Computed values

Task: estimate the r²SCAN result for a (11-20)-oriented ordered Mg0.25Cd0.5Hg0.25Te surface in R3m, no. 160 (11.5 Å thick layer).
Answer: ionization energy 5.48 eV

Q: What does rVV10 give for the (11-20) facet of Rb2O (rubidium oxide) in R-3m, no. 166 (8.3 Å thick layer)?
A: The ionization energy is 2.25 eV.

Task: estimate the r2SCAN+D4 result for a (11-20)-oriented UBi2O6 surface in P-3m1, no. 164 (5.8 Å thick layer).
Answer: ionization energy 6.07 eV

Task: estimate the HSE result for a (110)-oriented In2SnSe surface in I-42d, no. 122 (6.7 Å thick layer).
Answer: ionization energy 4.66 eV

Task: estimate the HSE12 result for a (11-20)-oriented ordered Cd0.75Zn0.25S0.25Te0.75 surface in R3m, no. 160 (8.8 Å thick layer).
Answer: ionization energy 6.09 eV

Q: What does PBEsol+D3 give for a (010)-oriented ordered Mg0.4Cd0.4Zn0.2S surface in Cm, no. 8 (6.0 Å thick layer)?
A: The ionization energy is 5.85 eV.

Task: estimate the HSE06+D3 result for a 2D sheet of ordered SnS0.5Se1.5 in P-1, no. 2 (1-layer).
Answer: ionization energy 6.68 eV

Q: What does HSE give for a (11-20)-oriented Si4CGe3 surface in P3m1, no. 156 (3.7 Å thick layer)?
A: The ionization energy is 5.38 eV.

Task: estimate the r²SCAN result for a 2D sheet of ordered Sn0.5Ge0.5SSe in P2_1/m, no. 11 (2 monolayers).
Answer: ionization energy 6.14 eV

Q: What does GGA-PBEsol give for a (100)-oriented BaAg2SiSe2Te2 surface in C2, no. 5 (3.7 Å thick layer)?
A: The ionization energy is 5.32 eV.

Task: estimate the HISS result for a (010)-oriented MgCd2O3 surface in Cc, no. 9 (10.4 Å thick layer).
Answer: ionization energy 6.95 eV

Task: estimate the r²SCAN result for a (100)-oriented SnGe4Si surface in I-4m2, no. 119 (4.1 Å slab, dangling bonds saturated with H).
Answer: ionization energy 4.84 eV

Q: What does HSE give for a thin (110)-oriented layer of InMnI3 (roughly 8 angstroms thick, using the ordered phase's crystallographic axes) (remark: not the ground state)?
A: The ionization energy is 6.33 eV.

Q: What does r²SCAN give for a neutral H vacancy (site 4 of 4) in a sheet of CuC3NH4I (40-atom cell)?
A: The ionization energy is 4.59 eV.

Q: What does HSE give for a (110)-oriented CrTi2Te4 surface in C2/m, no. 12 (3.6 Å thick layer)?
A: The ionization energy is 5.44 eV.

Q: What does HSE give for a (10-10)-oriented AgSnCl3 surface in R-3, no. 148 (4.1 Å thick layer)?
A: The ionization energy is 6.86 eV.

Q: What does r²SCAN give for the (11-20) surface of Al2B3P4As in R3m (3.5 Å film)?
A: The ionization energy is 5.52 eV.

Q: What does GGA-PBEsol give for the (11-20) facet of RbHS (rubidium hydrosulfide) in R3m, no. 160 (15.5 Å thick layer) (remark: doubtful: this method may have relaxed the cell to another structure than the given one)?
A: The ionization energy is 4.60 eV.

Q: What does DFT-LDA give for the (010) surface of BiIn3S6 in P21/m (3.9 Å film)?
A: The ionization energy is 6.15 eV.

Task: estimate the r²SCAN result for the (11-20) facet of BaPbF6 (barium hexafluoroplumbate) in R-3, no. 148 (11.1 Å thick layer).
Answer: ionization energy 9.67 eV

Task: estimate the HSE result for a 2D sheet of ordered GeSe0.25S0.25Te0.5 (remark: doubtful).
Answer: ionization energy 4.34 eV

Task: estimate the DFT-LDA result for a (110)-oriented RbAuC2 surface in P4/mmm, no. 123 (6.3 Å thick layer).
Answer: ionization energy 4.97 eV

Task: estimate the HSE result for the (010) surface of Ga3PAs2 in Cmc21 (10.2 Å film).
Answer: ionization energy 5.32 eV

Q: What does DFT-LDA give for a 2D sheet of In2S3 (indium sulfide) in Cm, no. 8 (1-layer) (remark: doubtful)?
A: The ionization energy is 6.81 eV.